Computed values

| Formula | System | observed | Method | Remark | Result |
|---|---|---|---|---|---|
| tetragonal AgGaS$_2$ (103) with a tetragonal CuInS$_2$ (103) overlayer, coincidence cell 2 | - | - | r2SCAN+rVV10 | - | work of separation 1.56 J/m²; closest approach of atoms across the junction 2.30 Å; interfacial dipole -0.67 eV |
| 1L MoSe$_2$ in contact with Al (111) | - | - | r2SCAN+rVV10 with HSE06 band edges | this method failed a lab check: a barrier's change between two contacts, against spectra | Φ$_{Bn}$ 0.492 eV; Φ$_{Bp}$ 1.313 eV |
| junction between YInO$_3$ and SrTi$_{0.75}$Sn$_{0.25}$O$_3$ on a (001) PrScO$_3$ substrate | - | - | a dielectric-dependent hybrid+SOC | this method failed a lab check: barrier for electrons | CBO (SrTi0.75Sn0.25O3 relative to YInO3) -1.144 eV |
| interface between TiAl (101) and rutile-structured SnO$_2$ (101) | - | - | r2SCAN+rVV10 with HSE06 band edges | the interface didn't stay intact | Φ$_{Bn}$ 0.04 eV |
| L10 MnPt (001) contact to tetragonal AgAlS$_2$ (101) | - | - | r2SCAN+rVV10 with HSE06 band edges | this method failed a lab check: a barrier's change between two metals on one substrate | Φ$_{Bn}$ 0.83 eV; Φ$_{Bp}$ 2.36 eV |
| hexagonal NbB$_2$ (11$\bar{2}$0) contact to orthorhombic La$_3$TaO$_7$ (110) | - | - | r2SCAN+rVV10 with HSE06 band edges | this method failed a lab check: a barrier's change between two metals on one substrate | Φ$_{Bn}$ 1.91 eV; Φ$_{Bp}$ 3.02 eV |
| Fd-3m Ge(110) on I-42d CuGaSe2(110) | - | the interface of Ge with CuGaSe2: valence band offset 0.62 eV (in size, amorphous Ge on fractured CuGaSe2, staggered gaps, photoemission) | r2SCAN+rVV10 with HSE06 band edges | - | VBO (Ge relative to CuGaSe$_2$) 0.95 eV |
| Se_Si at the NiSi(101)/Si(111) interface | at a coverage of 1.95 × 10¹⁴ atoms cm⁻² | - | hybrid DFT (HSE06) | an idealized interface; the same calculation in r2SCAN failed its lab check | segregation energy from bulk Si -2.80 eV; interface segregation energy with respect to a bulk-like site in NiSi -2.41 eV; solute partitioning energy from silicon into NiSi -0.39 eV; n-SBH shift relative to the undoped interface -0.10 eV |
| ferroelectric orthorhombic ZrO$_2$ (100) with a fcc Ni (100) overlayer | - | - | r2SCAN+rVV10 | - | d$_{min}$ (film–substrate) 1.96 Å; interfacial dipole 0.56 eV |
| cubic AlAs (110) deposited on tetragonal CdSnP$_2$ (110), coincidence cell 4 | - | - | r2SCAN+rVV10 with HSE06 band edges | this method missed its lab check | VBO (AlAs relative to CdSnP$_2$) -0.32 eV; CBO (AlAs relative to CdSnP$_2$) 0.46 eV |
| monoclinic ZrS$_3$ (001) with a trigonal Ge$_2$Sb$_2$Te$_5$ (0001) overlayer | - | - | r2SCAN+rVV10 | - | work of separation 0.31 J/m²; d$_{min}$ (film–substrate) 3.74 Å; interfacial dipole -0.31 eV |
| tetragonal LaCuOSe (101) with a trigonal AgScSe$_2$ (10$\bar{1}$2) overlayer | - | - | r2SCAN+rVV10 | - | work of separation 1.49 J/m²; d$_{min}$ (film–substrate) 1.98 Å; interfacial dipole 0.76 eV |
| a-Hf$_{0.5}$Zr$_{0.5}$O$_{1.71}$N$_{0.19}$–Si interface | - | - | DFT (r2SCAN) | a learned potential made the glass; this method failed its lab check | density of the dielectric 7.264 g/cm^3; high-frequency dielectric constant of the insulator 4.635 |
| zinc-blende BeTe (110) deposited on tetragonal AlInP$_2$ (100) [zincblende (110)], coincidence cell 3 | - | - | hybrid DFT (HSE06) | this method missed its lab check | VBO (BeTe relative to AlInP$_2$) 0.30 eV; CBO (BeTe relative to AlInP$_2$) 0.49 eV |
| junction between Na$_{0.5}$K$_{0.5}$TaO$_3$ and LaScO$_3$ on a (001) Sr$_{0.5}$Pb$_{0.5}$Hf$_{0.5}$Ti$_{0.5}$O$_3$ substrate | - | - | a dielectric-dependent hybrid+SOC | this method failed a lab check: barrier for electrons | CBO (LaScO3 relative to Na0.5K0.5TaO3) 2.425 eV |
| hexagonal MoTe$_2$ (0001) with a cubic ScS (100) overlayer | - | - | r2SCAN+rVV10 | - | d$_{min}$ (film–substrate) 3.25 Å; interfacial dipole -1.33 eV |